1. 4H-carborundum (P6₃mc, No. 186), pair made of a magnesium substitutional on silicon and a magnesium substitutional on silicon, 4H structure, defect charge 0, electron spin 2, one hexagonal and one quasicubic Si lattice site, roughly C1 symmetry: DD-PBE0 on HSE06 geometries (remark: a state with opposed spins is lower; the ground state is unsure) net spin on all the C atoms 3.64 electrons, net spin on all the Mg atoms 0.21 electrons, net spin on all the Si atoms 0.16 electrons